First-principles data

Crystal; Space group; System; Functional; H–O bond length at the defect [Å]; H...O separation between the hydrogen of the defect and the closest acceptor it points towards [Å]; Total spin magnetic moment [μB]
HfO2; Pca21; Zr on Hf's site next to interstitial H, charge +1, C1 symmetry; DFT (r2SCAN); 0.974; 1.975; 0